DFT results

When unstrained ZnS (sphalerite, F-43m) is measured, the band gap is 3.6 eV.
Task: estimate the HSE06 hybrid DFT result for ZnS (zinc sulfide) (P6$_{3}$mc, No. 186) (+3% biaxial strain in (0001), no Poisson relaxation).
Answer: calculated minimum direct band gap 3.011 eV

Q: What does DFT (PBEsol) give for AgPb$_{2}$Br$_{5}$ (silver lead bromide) (C2/c, No. 15) (at a pressure of 1.5 GPa)?
A: The calculated minimum direct band gap is 1.744 eV.